DFT results

According to transition-state theory on rev-vdW-DF2//r2SCAN+rVV10, the reaction Ru(EtCp)2 → C14H17Ru* + H* (by C-H scission, on the surface's metal atoms; Ru(EtCp)2 = bis(ethylcyclopentadienyl)ruthenium) at a full inhibitor layer of butanethiol (bound by BuSH → C4H9S* + ½ H2; 5.6 per nm²) on clean TiN(100) surface (surface cell area 1.78 nm², p = 10 Pa) (remark: not checked against measurements; from a constrained structure, not a true saddle; the inhibitors move aside, over an unknown barrier; the reference layer relaxed to a lower form; with estimated vibrations) has a log10 of the reactive uptake coefficient at 250 °C of -41.8.